Simulation summary

[r²SCAN] spinel CdCr2S4 [Fd-3m], for T = 600 K: cubic force at classical thermal amplitudes (% of harmonic) = 23, four-phonon share of heat-carrying phonon scattering in per cent = 10, wave-like tunneling share of κ_L in percent = 6
[r²SCAN] Sc3IrO6 [R-3], for T = 300 K: cutoff frequency for 50% of the phonon heat transport in 100 nm grains = 89 1/cm, cutoff frequency for 90% of the phonon heat transport in 100 nm grains = 267 1/cm